DFT results

Formula & Space group & System & Functional & ¹¹B nuclear quadrupole coupling eQV_zz/h [MHz] & Local spin population from Voronoi analysis [electrons] \\
\hline
BN & F-43m & C on B's site next to C on B's site, charge +1, spin 1/2, about Cs symmetry, nucleus: B with 4 N at 1.55 to 1.57 Å, 2.35 Å from the atom with the most spin, mean of 2 alike & r²SCAN on HSE06 geometries & 0.41 & 0.019 \\